Calculations on N in-diffusion at the Si/Ti-terminated C54-TiSi<sub>2</sub>(131) surface (axes a < b < c, 1.4 N atoms/nm², from its most stable site up to 2.15 Å deep to that 2.15 to 4.3 Å deep) with RPBE on rescaled rev-vdW-DF2 geometries (remark: not checked against measurements; not the effective barrier, as the route passes a lower minimum that would trap the atom) yield an energy of the saddle point relative to the starting site (without zero-point energy) of 1.27 eV.
With HSE06 ΔSCF on r2SCAN geometries, we obtain for an O atom (neighbours Zn at 1.98 Å (which has 5 O), Zn at 2.02 Å (4 O), In at 2.11 Å (6 O), In at 2.40 Å (6 O)) in amorphous In-Zn oxide (In:Zn = 5:1) (defect-free, quenched sample 7) (remark: not checked against measurements; a learned potential made the glass) a core-level O 1s binding-energy shift (relative to its element's mean in the defect-free film) of -0.20 eV.
Calculations on an O atom (of a hydroxyl; neighbours Ga at 1.86 Å (which has 4 O), Zn at 2.02 Å (4 O); H at 0.986 Å; 0.99 Å from the defect) at interstitial H (charge +1; as a hydroxyl; nearest metals Ga at 2.3 Å, Ga at 2.3 Å, Zn at 2.4 Å, Ga at 2.7 Å and Zn at 3.0 Å) in gallium zinc oxide (amorphous, 1 Ga per 1 Zn) with HSE06 on r2SCAN geometries (remark: such values missed their lab check; a learned potential made the glass; includes a lasting rearrangement of the glass; the sign means little, as η is near 1) yield a quadrupole coupling C_Q of ¹⁷O of 6.23 MHz and a field-gradient asymmetry η of 0.80.
Calculations on a defect pair of a sulfur dopant on a phosphorus site and hydrogen in an interstitial position in zincblende indium phosphide (F-43m) (charge 0, C3v symmetry, local vibrational mode: the 3rd highest of 4 found about its light atoms, 2-fold degenerate, in a phonon gap) with r2SCAN meta-GGA (remark: its lab check passed, but had no case like this; the structure may be metastable in r2SCAN) yield an isotope shift of the harmonic wavenumber (³⁴S in place of ³²S at the defect's S) of -6.3 cm-1.
Calculations on a Hf atom (bonded to 5 O at 1.96 to 2.17 Å and 1 Si at 3.08 Å; 1.9 Å from the defect's centre; 2.1 Å into the amorphous HfO2 from the interface) at an O vacancy (charge 0; 1.0 Å into the amorphous HfO2 from the interface) in a stack of HfO<sub>2</sub> film on the Si(001) substrate with HSE06 hybrid DFT (remark: one small model of the interface) yield an intrinsic-atomic-orbital (IAO) charge of Hf (ground state) of 1.46 e.
Calculations on a defect pair of hydrogen in an interstitial position and hydrogen in an interstitial position in HZO (HfZrO<sub>4</sub>) (Pc) (polar orthorhombic phase, Hf and Zr in alternate (001) planes, charge -2, C1 symmetry, local vibrational mode: the 4th highest of 6) with r2SCAN meta-GGA yield an isotope shift of the harmonic wavenumber (D in place of H at both of the defect's H) of -349.5 cm-1 and a harmonic H/D wavenumber ratio (D in place of H at both of the defect's H) of 1.379.
Calculations on an O atom (neighbours Ga at 1.83 Å (which has 4 O), Zn at 1.94 Å (4 O), In at 2.11 Å (5 O); 3.02 Å from the defect) at an O vacancy (charge +2; the missing O was bonded to 1 In, 2 Ga and 1 Zn; nearest metals Ga at 2.1 Å, Ga at 2.3 Å, In at 2.7 Å, Ga at 3.0 Å and Zn at 3.0 Å) in a-InGaZnO (In:Ga:Zn = 2:1:1) with r2SCAN with half a core hole (remark: such values missed their lab check; a learned potential made the glass; includes a lasting rearrangement of the glass) yield a shift of the onset of the O K-edge absorption (relative to the same atom without the defect) of -0.22 eV and a shift of the centroid of the O K-edge absorption (relative to the same atom without the defect) of -0.02 eV.
Calculations on the reaction Si-C + CH3OH → Si-OCH3 + H-C of one molecule with one Si-C bond in a-SiC:H with 42 at.% H (modeled as Si<sub>40</sub>C<sub>44</sub>H<sub>60</sub>) (single typical site, bond length 1.89 Å, first shell of target Si: 4 C, of leaving C: 2 H and 2 Si, angles to the bond at C: 105°, 107°, 115°) with r2SCAN+rVV10 (remark: the glass is a bond-switching model) yield a zero-point correction to the energy of the molecule beside the bond before it reacts (relative to the free gas and the empty glass) of 0.08 eV.